crystal; symmetry; system; theory; result; observed
PdPS; Pbcn; Sb substituting for S, 1 in 16; HSE06+D3(BJ); "calculated largest gap near E_F 0.513 eV; calculated energy gap between occupied and unoccupied states 0.000 eV"; undoped PdPS (Pbcn): optical gap = 1.38 eV (single crystal, 298 K, optical transmission)
As1 Mn1 Se4; -; Ti at the Mn position in a sheet, 25% Ti-doped; DFT-PBEsol; "vertical height h between the lowest and highest atoms 3.125 Å; mean distance between the dopant and its 6 nearest neighbours 2.537 Å; relative variation of the area per atom 0.093 %"; -
GaO; Immm; (010) surface, 9.9 Å film; DFT-HSE06; "average nearest-neighbor distance 1.925 Å; film thickness (nucleus to nucleus) 7.904 Å; minimum interatomic distance 1.892 Å"; -
Rh1 Ti2 (001); I4/mmm; thickness t = 19.4 Å; WC; density of states within about 0.2 eV of the Fermi energy 1.067 states/eV per atom; -